With PBE+D3(BJ), we obtain for In2SeS [R3m, #160] a direction-averaged hole mass m_h (harmonic mean) of 0.170 m0, a shear modulus (VRH average) of 15.59 GPa, a Young's modulus (Voigt–Reuss–Hill average) of 39.56 GPa, a C11 of 69.02 GPa and a C12 of 22.47 GPa.
With WC, we obtain for aluminum arsenide a direction-averaged hole mass m_h (harmonic mean) of 0.230 m0.
With PBEsol, we obtain for quartz-type aluminium arsenate (+4.5% biaxial strain in (0001), no Poisson relaxation) (remark: doubtful) a direction-averaged hole mass m_h (harmonic mean) of 3.528 m0.
Calculations on SnWO5 [C2] with AM05 yield a direction-averaged hole mass m_h (harmonic mean) of 3.020 m0.
With PBEsol, we obtain for LiCdPO4 [Pnma] (-0.75% uniaxial strain along [100]) (remark: doubtful) a direction-averaged hole mass m_h (harmonic mean) of 2.401 m0.
Calculations on cesium lead triiodide [Pm-3m, #221] (constrained to the CsPbBr3 lattice) with PBE yield a direction-averaged hole mass m_h (harmonic mean) of 0.062 m0.
With rev-vdW-DF2, we obtain for BaCdOTe [Cmcm, #63] a direction-averaged hole mass m_h (harmonic mean) of 0.329 m0.
With GLLB-SC, we obtain for GaAl2N3 [P3m1] (-3% biaxial strain in the (0001) plane) a direction-averaged hole mass m_h (harmonic mean) of 0.779 m0.
Calculations on silicon dioxide [P213, #198] (+2.4% strain applied along the [110] axis) with PBE+D3 (remark: doubtful) yield a direction-averaged hole mass m_h (harmonic mean) of 1.977 m0.
With r²SCAN+D4, we obtain for alpha-Bi2SeO5 [Aem2] a direction-averaged hole mass m_h (harmonic mean) of 1.859 m0.
With PBEsol, we obtain for Ga4AlN5 [I-4m2] (-1.5% biaxial strain in the (100) plane) a direction-averaged hole mass m_h (harmonic mean) of 0.449 m0, a strain energy of 6.321 meV per atom and a mean in-plane stress σ_∥ (positive = tensile) of -6.123 GPa.
With PBEsol, we obtain for Hf2Zr2SnO10 [R-3m, #166] a direction-averaged hole mass m_h (harmonic mean) of 0.857 m0.
Calculations on A-lanthana with revTPSS (remark: doubtful) yield a direction-averaged hole mass m_h (harmonic mean) of 1.897 m0.
Calculations on Sc2O2Se [I4/mmm, #139] with LDA (VWN) yield a direction-averaged hole mass m_h (harmonic mean) of 0.494 m0.
With PBEsol, we obtain for LiBiZr2O6 [R3, #146] a direction-averaged hole mass m_h (harmonic mean) of 2.916 m0.
With PBE+D3(BJ), we obtain for SnSiO4 [C2, #5] (remark: doubtful) a direction-averaged hole mass m_h (harmonic mean) of 6.622 m0.